According to MACE-MPA-0 (machine-learned potential), ordered GeS0.4Se0.6 in Immm, No. 71 has a volume of 21.8 Å³ per atom.
At the PBE+U level, CuFe2Sb2O8 in P-1, No. 2 shows a net moment of 0.00 μB per atom.
At the GGA-PBEsol level, ordered In0.4Al0.6P in Imm2, No. 44 shows a mean electron mass of 0.34 electron masses.
According to PBE0@PBE, AlBN2 in Pmmn, No. 59 (at 4 GPa) has a calculated smallest direct gap of 5.782 eV.
At the HSE level, NbSnS4 in P2/m shows a calculated band gap of 0.00 eV.
At the rev-vdW-DF2 level, Ge2Sb2Se5 in P-3m1 shows a volume of 25.1 Å³ per atom.
At the GGA-PBEsol level, Ta4NbC5 in C2/m shows a lattice constant a of 10.43 Å, a lattice constant b of 3.140 Å, a lattice constant c of 7.699 Å, a density of 13.28 g/cm³, a mean distance to the nearest neighbour of 2.212 Å and a β of the conventional cell of 119.5 °.
According to GGA-PBE, Mn3CuAu2Sn2 in Amm2 (+1% uniaxial strain along [100]) has a longest distance from Au to its first shell of neighbours of 3.071 Å and a mean transverse strain of -0.272 %.